DFT results

compound  symmetry  method  result
TaVWCrAgAl  P4mm, #99  r2SCAN  theoretical density 10.52 g/cm3; ΔE vs. competing phases 58 meV atom⁻¹; atomization energy per atom 5.20 eV per atom; total DOS at the Fermi energy 0.35 per eV per atom
BaSeO2(SO4)  P21  r2SCAN  enthalpy of formation -1.79 eV per atom